Computed values

* monoclinic hafnium oxide (No. 14), In–Sn defect pair (In_Hf–Sn_Hf), charge 0, spin 1/2, about C1 symmetry, nucleus: O with 2 Hf at 2.14 to 2.22 Å and 1 In at 2.22 Å, with the most spin: hybrid DFT (HSE06) (remark: a lower, rearranged state exists) integrated p spin density inside the atomic PAW sphere 0.668 electrons
* ordered Hf0.5Zr0.5O2 (No. 7), La–N defect pair (La_Zr–N_O), polar orthorhombic phase, Hf and Zr in alternate (001) planes, charge +1, spin 1/2, on the O site with 2 Hf and 2 Zr at a mean 2.19 Å, about C1 symmetry, nucleus: O with 1 N at 1.35 Å, 1 Zr at 2.25 Å and 2 Hf at 2.33 to 2.45 Å, 1.35 Å from the atom with the most spin: hybrid DFT (HSE06) integrated p spin density inside the atomic PAW sphere 0.177 electrons
* alpha-quartz SiO2 (P3221), Zr on Si's site next to Zr on Si's site, charge +1, spin 1/2, about C1 symmetry, nucleus: O with 1 Si at 1.62 Å and 1 Zr at 1.90 Å, 2.51 Å from the atom with the most spin: hybrid DFT (HSE06) integrated p spin density inside the atomic PAW sphere 0.038 electrons
* MgO (Fm-3m), Ti on Mg's site next to a vacancy of O, charge +1, spin 1/2, about C2v symmetry, nucleus: O with 1 Ti at 2.01 Å and 5 Mg at 2.14 to 2.22 Å, 2.01 Å from the atom with the most spin, mean of 2 alike: hybrid DFT (HSE06) integrated p spin density inside the atomic PAW sphere -0.011 electrons
* zirconium silicate (No. 141), La–La defect pair (La_Zr–La_Zr), charge +2, spin 2, about C2 symmetry, nucleus: O with 1 Si at 1.66 Å, 1 Zr at 2.15 Å and 1 La at 2.73 Å, 5.14 Å from the atom with the most spin, mean of 2 alike: hybrid DFT (HSE06) (remark: the defect's images may have set the spin's place) integrated p spin density inside the atomic PAW sphere 0.426 electrons
* α-alumina, F–Mg defect pair (F_O–Mg_Al), charge -1, spin 1/2, about C1 symmetry, nucleus: O with 4 Al at 1.82 to 2.04 Å, 2.04 Å from the atom with the most spin: hybrid DFT (HSE06) (remark: this charge is never the stable one) integrated p spin density inside the atomic PAW sphere 0.044 electrons
* wurtzite aluminum nitride (No. 186), Si–vacancy defect pair (Si_Al–V_Al), charge 0, spin 1, about C1 symmetry, nucleus: N with 3 Al at 1.86 to 1.89 Å, 3.51 Å from the atom with the most spin: hybrid DFT (HSE06) integrated p spin density inside the atomic PAW sphere 0.505 electrons
* h-boron nitride (No. 194), O–H defect pair (O_N–H_i), at the measured lattice, charge +1, spin 1/2, about Cs symmetry, nucleus: N with 3 B at 1.44 to 1.46 Å, 2.16 Å from the atom with the most spin, mean of 2 alike: hybrid DFT (HSE06) integrated p spin density inside the atomic PAW sphere 0.098 electrons
* wurtzite ZnO (P63mc), Cu on Zn's site next to Li on Zn's site, charge 0, spin 1, about Cs symmetry, nucleus: O with 1 Cu at 1.90 Å and 3 Zn at 2.02 to 2.04 Å, 1.9 Å from the atom with the most spin, mean of 2 alike: hybrid DFT (HSE06) integrated p spin density inside the atomic PAW sphere 0.207 electrons
* hafnium silicate (No. 141), Si–Y defect pair (Si_Hf–Y_Hf), charge 0, spin 1/2, about Cs symmetry, nucleus: O with 1 Si at 1.70 Å and 1 Y at 2.50 Å, with the most spin: hybrid DFT (HSE06) (remark: a lower, rearranged state exists) integrated p spin density inside the atomic PAW sphere 0.690 electrons
* wurtzite GaN (P63mc), Mn on Ga's site next to interstitial N, charge 0, spin 5/2, about C1 symmetry, nucleus: N with 1 N at 1.30 Å, 2 Ga at 1.96 to 1.98 Å and 1 Mn at 2.01 Å, part of the defect, 2.01 Å from the atom with the most spin: hybrid DFT (HSE06) (remark: a state with opposed spins is lower; not HSE06's ground state) integrated p spin density inside the atomic PAW sphere 0.057 electrons
* β-gallium oxide, K replacing Ga, charge +1, spin 3/2, on the Ga site with 4 O at a mean 1.84 Å, about C1 symmetry, nucleus: O with 3 Ga at 1.86 to 2.05 Å, 5.41 Å from the atom with the most spin: hybrid DFT (HSE06) (remark: a lower, rearranged state exists) integrated p spin density inside the atomic PAW sphere 0.180 electrons
* monoclinic ZrO2 (P21/c), Ru on Zr's site, charge +2, spin 1, about C1 symmetry, nucleus: O with 1 Ru at 1.90 Å and 2 Zr at 2.21 to 2.22 Å, 1.9 Å from the atom with the most spin: hybrid DFT (HSE06) (remark: the ground state is unsure) integrated p spin density inside the atomic PAW sphere 0.171 electrons
* argutite (germanium dioxide), As replacing Ge, charge 0, spin 1/2, about D2h symmetry, nucleus: O with 2 Ge at 1.87 to 1.91 Å and 1 As at 1.93 Å, 1.93 Å from the atom with the most spin, mean of 4 alike: hybrid DFT (HSE06) (remark: this charge is never the stable one) integrated p spin density inside the atomic PAW sphere 0.076 electrons
* cubic yttrium oxide, O–O defect pair (O_i–O_i), charge -1, spin 1/2, about C1 symmetry, nucleus: O with 1 O at 2.22 Å and 4 Y at 2.26 to 2.36 Å, 2.22 Å from the atom with the most spin: hybrid DFT (HSE06) (remark: this charge is never the stable one) integrated p spin density inside the atomic PAW sphere 0.320 electrons